Computed values

## Zr2Zn3Al3 (Pmmm)
PET-MAD-S 1.6 (machine-learned potential) results
lowest optical-branch frequency at the BZ center (negative for an imaginary mode): 104.5 cm⁻¹

## Zr3VCN3 (P4/mmm)
MACE-MPA-0 (machine-learned potential) results
remark: not the ground state
lowest optical-branch frequency at the BZ center (negative for an imaginary mode): 112.2 cm⁻¹

## Ru2CoPt4Cu (P4/mmm)
DFT-PBEsol results
lowest optical-branch frequency at the BZ center (negative for an imaginary mode): 83.52 cm⁻¹

## AsCaHg (C2/m)
PBEsol+D3 results
lowest optical-branch frequency at the BZ center (negative for an imaginary mode): 54.21 cm⁻¹

## MoTi2V3 (R-3m)
DFT-HSE06 results
lowest optical-branch frequency at the BZ center (negative for an imaginary mode): 155.3 cm⁻¹

## Co5CuNi2 (Cmmm)
DFT (LDA) results
lowest optical-branch frequency at the BZ center (negative for an imaginary mode): 123.4 cm⁻¹

## MgNiO3Pt3S5 (Cm)
PET-OMat-S (machine-learned potential) results
lowest optical-branch frequency at the BZ center (negative for an imaginary mode): 106.3 cm⁻¹

## CoGe2Mn3V2 (R3m)
DFT-PBEsol results
lowest optical-branch frequency at the BZ center (negative for an imaginary mode): 157.2 cm⁻¹

## Co5FePd (R3m)
EAM (force field) results
lowest optical-branch frequency at the BZ center (negative for an imaginary mode): 49.41 cm⁻¹

## O8P2TiZn (C2/m)
MACE-MPA-0 (machine-learned potential) results
lowest optical-branch frequency at the BZ center (negative for an imaginary mode): -100.4 cm⁻¹

## Hf6AlGa (P-6m2)
SevenNet-0 (machine-learned potential) results
lowest optical-branch frequency at the BZ center (negative for an imaginary mode): 16.46 cm⁻¹

## Cl2Ge3H10N2O4 (P-1)
MACE-MPA-0+D3(BJ) (machine-learned potential) results
lowest optical-branch frequency at the BZ center (negative for an imaginary mode): 37.71 cm⁻¹

## Sn3Cd3STe5 (Cm)
PET-OMAD-S (machine-learned potential) results
lowest optical-branch frequency at the BZ center (negative for an imaginary mode): 33.65 cm⁻¹

## Ta4Ag (I4/m)
DFT-PBEsol results
lowest optical-branch frequency at the BZ center (negative for an imaginary mode): 102.6 cm⁻¹

## Au2InBi (P4/mmm)
PET-MAD-S 1.6 (machine-learned potential) results
lowest optical-branch frequency at the BZ center (negative for an imaginary mode): 28.93 cm⁻¹

## PtZn7 (Fm-3m)
DFT-PBEsol results
lowest optical-branch frequency at the BZ center (negative for an imaginary mode): 90.78 cm⁻¹

## ordered Hf1.5Ti0.5Ni3 (Amm2)
PET-OMat-S (machine-learned potential) results
lowest optical-branch frequency at the BZ center (negative for an imaginary mode): -28.55 cm⁻¹

## Cr3Mo3Sn2 (R-3)
SevenNet-l3i5 (machine-learned potential) results
lowest optical-branch frequency at the BZ center (negative for an imaginary mode): 61.89 cm⁻¹

## La2Pd4Ru3 (Fmmm)
MACE-MPA-0 (machine-learned potential) results
lowest optical-branch frequency at the BZ center (negative for an imaginary mode): -25.50 cm⁻¹

## ordered MoS0.5Se1.5 (P3m1)
GFN1-xTB (tight binding) results
remark: doubtful: it relaxed to a cell whose proportions differ from the given one's by over 8%
lowest optical-branch frequency at the BZ center (negative for an imaginary mode): 16.83 cm⁻¹

## Al2Mg4Y3 (C2/m)
PET-OMat-S (machine-learned potential) results
lowest optical-branch frequency at the BZ center (negative for an imaginary mode): 60.69 cm⁻¹

## AlLaO8Ta2 (P2)
MACE-MPA-0 (machine-learned potential) results
lowest optical-branch frequency at the BZ center (negative for an imaginary mode): 32.15 cm⁻¹

## C14H14B2N2O12Pt (P-1), 6 GPa
r2SCAN+D3(BJ) results
lowest optical-branch frequency at the BZ center (negative for an imaginary mode): 48.32 cm⁻¹

## Pd5Zn3 (Cmmm)
MACE-MPA-0 (machine-learned potential) results
lowest optical-branch frequency at the BZ center (negative for an imaginary mode): 48.65 cm⁻¹

## Hg2Pb2S3Te (Amm2)
PET-MAD-S 1.6 (machine-learned potential) results
lowest optical-branch frequency at the BZ center (negative for an imaginary mode): -34.65 cm⁻¹

## Na2SiAsP (Ima2)
PET-OMAD-S (machine-learned potential) results
lowest optical-branch frequency at the BZ center (negative for an imaginary mode): 67.16 cm⁻¹

## Ba2MgNZn (P4/mmm)
DFT-PBEsol results
lowest optical-branch frequency at the BZ center (negative for an imaginary mode): 31.37 cm⁻¹

## PbPt2Sn (Fdd2)
DFT-PBEsol results
lowest optical-branch frequency at the BZ center (negative for an imaginary mode): 42.87 cm⁻¹

## Y2CoIr2Pd (C2/m)
MACE-MPA-0 (machine-learned potential) results
remark: not the ground state
lowest optical-branch frequency at the BZ center (negative for an imaginary mode): 62.60 cm⁻¹

## C6H28N6S6Pb2 (P-1)
DFT-r2SCAN results
remark: doubtful: the cell isn't fully relaxed
lowest optical-branch frequency at the BZ center (negative for an imaginary mode): 31.66 cm⁻¹

## Mg2S4Sn (I-42m)
SG4 results
lowest optical-branch frequency at the BZ center (negative for an imaginary mode): 98.92 cm⁻¹
mean high-frequency relative permittivity: 4.734
directionally averaged long-wavelength refractive index: 2.176
linear birefringence (e-ray index minus o-ray index): 0.055

## Al2Ti2W (C2/m)
DFT-PBEsol results
lowest optical-branch frequency at the BZ center (negative for an imaginary mode): 129.2 cm⁻¹